{"formula": "near-interface Si dangling bond with three O neighbours in SiO2/Si(001) (model 2)", "case": "2.6 Å into the amorphous SiO2 from interface 1, total charge 0, reaction: Si-H + H2O → Si-OH + H2", "xc": "HISS", "remark": "one path at one site in one model; the products have a lower arrangement; not checked against measurements", "Ea,rev [eV]": 2.71, "ΔE = E_final − E_initial [eV]": -0.77}